amorphous InGaZnO4 with 6.9 OH per nm², band of the Al-O stretch of OH bonded to Al and In (mixed with the symmetric Al-C stretch of CH3 bonded to Al; 2 modes per cell) at the reacting site after the step O-H* + AlMe3 → O-AlMe2* + CH4, 1.2 nm² cell | r2SCAN+rVV10 (remark: one small patch, and a learned potential made the glass; the product may have lower forms) | average bond length for the stretching mode: 1.857 angstrom | Cartesian spring constant between the bonded atoms along the internuclear axis: 8.8 eV/Å² | contribution of the assigned motion to the band: 37 %
amorphous SiO2 slab bearing 4.1 OH per square nanometer of surface, band of the C-H stretch of CH2 bonded to C and N (the 2nd highest in wavenumber of 3 such; one mode per cell) at the reacting site after the step O-H* + SiMe3(NC4H8) → O-SiMe2(NC4H8)* + CH4, cell area 1.5 nm² | r2SCAN+rVV10 (remark: one small patch, and a learned potential made the glass; the product may have lower forms) | average bond length for the stretching mode: 1.096 angstrom | Cartesian spring constant between the bonded atoms along the internuclear axis: 29.0 eV/Å²
hydroxylated monoclinic HfO2(-111), with 2.3 terminal OH and 2.3 bridging OH per nm², band of the C-H stretch of CH3 bonded to Al and Hf (the higher in wavenumber of 2 such; one mode per cell) at the reacting site after the step O-H* + AlMe3 → O-AlMe2* + CH4, 1.3 nm² cell | PBEsol (remark: the product may have lower forms) | average bond length for the stretching mode: 1.110 angstrom
adsorbate-free Mo(110), band of the C-H stretch of CH3 bonded to Mo and Si (the 3rd highest in wavenumber of 3 such; one mode per cell) at the reacting site before the step F* + SiMe3* → SiMe3F (earlier: SiMe3F dissociates at its bond to F), cell area 1.1 nm² | rev-vdW-DF2 | average bond length for the stretching mode: 1.137 angstrom
adsorbate-free Ir(111), band of the symmetric Ta-Cl stretch of Cl bonded to Ir and Ta (one mode per cell) at the reacting site after the step TaCl5 → TaCl4* + Cl*, cell area 1.0 nm² | r2SCAN+rVV10 (remark: the product may have lower forms) | average bond length for the stretching mode: 2.426 angstrom | Cartesian spring constant between the bonded atoms along the internuclear axis: 6.7 eV/Å²
surface-hydroxylated α-Al2O3(0001) with bridge-bonded OH at an areal density of 15.3 nm⁻², band of the Hf-O stretch of OH bonded to Hf (mixed with the motion of the slab's own bonds; 3 modes per cell) at the reacting site before the step O-H* + O-Hf(OH)3* → (O)2Hf(OH)2* + H2O (earlier: HfCl4 binds at O-H and loses Cl as HCl, then H2O replaces the grafted group's Cl with OH, releasing HCl (three times)), cell area 1.4 nm² | rev-vdW-DF2 | average bond length for the stretching mode: 2.009 angstrom
adsorbate-free Pt(111), band of the Mo-O stretch of O bonded to Mo (one mode per cell) at the reacting site after the step MoO2Cl2 → MoO2Cl* + Cl*, cell area 1.1 nm² | r2SCAN+rVV10 (remark: the product may have lower forms) | average bond length for the stretching mode: 1.679 angstrom | Cartesian spring constant between the bonded atoms along the internuclear axis: 48.5 eV/Å²
adsorbate-free W(110), band of the W-O stretch of O bonded to Mo and three W (mixed with the Mo-O stretch of O bonded to Mo and three W; the 2nd highest in wavenumber of 3 such; 2 modes per cell) at the reacting site after the step MoO2Cl* → MoO2* + Cl* (earlier: MoO2Cl2 dissociates at its bond to Cl), cell area 1.1 nm² | rev-vdW-DF2 (remark: other bonds also changed, which the equation doesn't show; the product may have lower forms) | average bond length for the stretching mode: 2.148 angstrom
clean β-Ga2O3(010) slab, band of the symmetric Mo-O stretch of O bonded to Ga and Mo (mixed with the Ga-O stretch of O bonded to Ga and Mo; one mode per cell) at the reacting site after the step MoO2Cl2 → MoO2Cl* + Cl*, cell area 1.4 nm² | rev-vdW-DF2 (remark: other bonds also changed, which the equation doesn't show; the product may have lower forms) | average bond length for the stretching mode: 1.810 angstrom
β-Si3N4(0001) with 6.0 NH2/nm² and 6.0 NH/nm², band of the symmetric N-H stretch of weakly hydrogen-bonded NH2 bonded to Si (one mode per cell) at the reacting site after the step N-H* + Hf(NEtMe)4 → N-Hf(NEtMe)3* + HNEtMe, cell area 1.5 nm² | r2SCAN+rVV10 (remark: the product may have lower forms) | average bond length for the stretching mode: 1.011 angstrom | Cartesian spring constant between the bonded atoms along the internuclear axis: 41.7 eV/Å² | hydrogen-bonded H···N separation: 2.34 angstrom
AlN(10-10) passivated with one NH2 group on every outermost Al and one H atom on every outermost N, band of the Hf-N stretch of NH bonded to Al and Hf (one mode per cell) at the reacting site after the step N-H* + N-Hf(NH2)3* → (N)2Hf(NH2)2* + NH3 (earlier: HfCl4 binds at N-H and loses Cl as HCl, then NH3 replaces the grafted group's Cl with NH2, releasing HCl (three times)), cell area 0.9 nm² | r2SCAN+rVV10 (remark: the product may have lower forms) | average bond length for the stretching mode: 2.049 angstrom | Cartesian spring constant between the bonded atoms along the internuclear axis: 13.4 eV/Å²
Si(100)-(2×1) surface made up of H–Si–Si–NH2 dimers with all NH2 groups on one side of the row, band of the C-H stretch of CH2 bonded to C and N (the higher in wavenumber of 2 such; 3 modes per cell) at the reacting site after the step N-H* + Hf(NEtMe)4 → N-Hf(NEtMe)3* + HNEtMe, cell area 1.2 nm² | PBEsol (remark: the product may have lower forms) | average bond length for the stretching mode: 1.109 angstrom